HSE06 predicts that TlSr2MoReTcO12 (P2/c) has a theoretical band gap Eg of 1.62 eV.
r²SCAN predicts that La2Pd3Ge5 (Ibam, no. 72) has a formation energy from the elements of -0.82 eV per atom.
HSE06 gives TlInCl2 (Fm-3m, no. 225) a theoretical band gap Eg of 2.12 eV.
PBEsol predicts that a (10-12)-oriented Pd8InB surface (P3m1, no. 156) has a surface energy of 1.59 J/m^2.